compound; system; theory; remark; binding energy per unit area between the two layers [J/m^2]
InSe; nanosheet, double layer, interlayer rotation 180°, Se at the In top site; MACE-MPA-0+D3(BJ) (machine-learned potential); -; 0.293
Cl2Mg; nanosheet, bilayer, 0° twist, Cl over deeper-lying Cl; PBE+D4; -; 0.148
MoSeTe; nanosheet, double layer, interlayer rotation 180°, Te at the Mo top site; PBE+D3(BJ); -; 0.573
MoSe2; nanosheet, parallel bilayer, Se-on-Se stacking; PET-OMAD-S+D3(BJ) (machine-learned potential); -; 0.578
GeScSbSe4; sheet, two layers, turned 180°, Se over Se; PBE+D3(BJ); -; 0.265
O2W; nanosheet, double layer, 180° relative rotation, O facing a hollow of the other layer; rev-vdW-DF2; -; 0.297
MoSTe; nanosheet, bilayer, parallel stacking, S over Te; PET-OMAD-S+D3(BJ) (machine-learned potential); -; 0.736
Sb2SeTe2; nanosheet, double layer, interlayer rotation 180°, Se at the Sb top site; PBE+D3(BJ); -; 0.425
CdI2; sheet, two layers, parallel, I over I; PBE+D3(BJ); -; 0.136
BiSbSe3; nanosheet, parallel bilayer, Se-on-Se stacking; r²SCAN; doubtful: it includes the strain energy of another functional's geometry; -0.006
Bi2Se2Te; nanosheet, double layer, interlayer rotation 180°, Se at the Te top site; SevenNet-l3i5+D3(BJ) (machine-learned potential); -; 0.358
GaInSeTe; nanosheet, double layer, interlayer rotation 180°, Se at the Te top site; PBE+D3(BJ); -; 0.192